Calculated properties

formula  space group  system  theory  remark  CBM depth below vacuum [eV]
InGaSe₃ (010) surface  Cc  11.9 Å film  GGA-PBEsol  -  4.56
In2GaTeSe2  Cm  sheet, 2 layers  DFT-LDA  doubtful  4.39